First-principles data

Task: estimate the r²SCAN result for CaYMg2Sn2Bi2 (P4mm).
Answer: V/N 28 Å³ per atom